Computed values

According to r²SCAN with HSE06 band edges, N substituting for O in scheelite-type KTcO4 [I4_1/a] (in the growth limit that most favours this defect) has a defect formation energy at the valence band maximum (q = +2) of -0.29 eV.

At the r²SCAN+rVV10 level, the Pb(111)/zabuyelite-structured Li2CO3(001) interface shows a vertical distance across the interface of 3.12 Å.

At the r²SCAN+rVV10 with HSE06 band edges level, FeP2(010) deposited on Cd2GeAs4(100) shows a ΔEv (film relative to the substrate) of -1.00 eV and a ΔEc (film relative to the substrate) of -0.20 eV.

According to HSE, an oxygen divacancy (V_{O}–V_{O}) in α-quartz GeO2 (remark: v_O–v_O(+2) may not be converged) has a transition level ε(2+/0) measured from the VBM of 2.75 eV and a transition level ε(2+/0) measured down from the CBM of 2.80 eV.

According to r²SCAN, rhombohedral ZrNb(PO4)3 [R3c] (temperature: 300 K) has a frequency ω at which the normalized cumulative κL reaches 50% of 88 cm^-1 and a frequency ω at which the normalized cumulative κL reaches 90% of 267 cm^-1.

At the r²SCAN with spin–orbit coupling level, orthorhombic ZrNiRhPd [Pmmm] shows a Rh orbital magnetic moment (spin quantization axis along b) of 0.015 μB.

According to r²SCAN, tetragonal Sc2Rh5CuB2 [P4/mbm] has a ħω of the lowest plasmon of 20.18 eV and a width of the energy range where the principal components of Re ε differ in sign of 0.00 eV.

At the r²SCAN+rVV10 level, Li2B2O4(OH)4 [P21/c] (at 300 K) shows a percentage contribution of four-phonon processes to the scattering of heat-carrying phonons of 21 and a percentage of lattice thermal conductivity from wave-like tunnelling of 12.

At the r²SCAN+U+rVV10 level, NaLiCoCl4 [C2] shows a conduction-band density-of-states effective mass of 31 mₑ, an effective conduction band density of states (300 K) of 4.3e+21 cm^-3, an energy difference from the first conduction band to the next with the same spin of 0.28 eV, a valence-band hole effective mass of 6.6 mₑ, a density of states effective mass of holes of 5.0 mₑ and an effective DOS Nv (T = 300 K) of 2.8e+20 cm^-3.

According to r²SCAN+rVV10, a NiSb(0001)/CaH2(001) junction (remark: this method failed a lab check: work of separation) has a W_sep of 1.14 J/m2.

At the r²SCAN+rVV10 level, LiTl2IrCl6 [P-3m1] shows a Vzz(Ir) of 1.18 ×10²¹ V/m², a ηQ(Ir) of 0.00, an Ir quadrupolar coupling constant CQ (absolute value) of 23.3 MHz and a highest Ir NQR frequency of 11.7 MHz.

According to r²SCAN+rVV10, a trigonal SiO2(10-10)/SrSi6N8(010) junction has a W_sep of 1.96 J/m2 and a dipole-induced potential shift at the interface of 0.57 eV.